Compound & Case & Method & Remark & Result \\
\hline
a free-standing (111) film of 5 cation layers cut from polar orthorhombic (Pca21) ZrO2 & polar axis c, with 1 × (3 O replaced by 2 N) on each face per 46 Å² cell & r2SCAN+rVV10 & not checked against measurements; it may have no barrier to the lower form; only metastable & ECoN in cation layer 1 (numbered from the positive face of the polarization) 5.5; ECoN in cation layer 2 (numbered from the positive face of the polarization) 6.2; ECoN in cation layer 3 (numbered from the positive face of the polarization) 6.2; ECoN in cation layer 4 (numbered from the positive face of the polarization) 6.3; ECoN in cation layer 5 (numbered from the positive face of the polarization) 5.3 \\
slab model of the monoclinic HfO$_{2}$ (111) surface (P21/c, free-standing, 8 cation layers) & H$_{2}$O uptake: 4 per 49 Å² per face & r2SCAN+rVV10 & not checked against measurements & layer-resolved ECoN averaged over both slab faces, cation layer 1 from the surface 6.7; layer-resolved ECoN averaged over both slab faces, cation layer 2 from the surface 6.7; layer-resolved ECoN averaged over both slab faces, cation layer 3 from the surface 6.8; layer-resolved ECoN averaged over both slab faces, cation layer 4 from the surface 6.7 \\
t-Hf$_{0.5}$Zr$_{0.5}$O$_{2}$ (001) slab in vacuum (P42/nmc, 6 cation layers) & Miller indices referred to a 3.6 × 3.6 × 5.2 Å cell, alternating Hf and Zr planes, 2 NH$_{3}$ adsorbed per 26 Å² cell on each surface & r2SCAN+rVV10 & not checked against measurements; it may have no barrier to the lower form; only metastable & layer-resolved ECoN averaged over both slab faces, cation layer 1 from the surface 5.55; layer-resolved ECoN averaged over both slab faces, cation layer 2 from the surface 6.1; layer-resolved ECoN averaged over both slab faces, cation layer 3 from the surface 6.4 \\
6-cation-layer rutile (P42/mnm) TiO$_{2}$(101) slab in vacuum & lattice relaxed parallel to the surface, original as-cut areas, both faces bare & r2SCAN+rVV10 & not checked against measurements & layer-resolved ECoN averaged over both slab faces, cation layer 1 from the surface 4.3; layer-resolved ECoN averaged over both slab faces, cation layer 2 from the surface 5.8; layer-resolved ECoN averaged over both slab faces, cation layer 3 from the surface 5.9 \\